DFT results

According to DFT-r2SCAN, Zr4C2Se [R-3m] has a reflectivity for light of wavelength 450 nm of 34 %, a reflectivity for light of wavelength 550 nm of 39 %, a reflectivity for light of wavelength 633 nm of 46 % and a reflectivity for light of wavelength 650 nm of 48 %.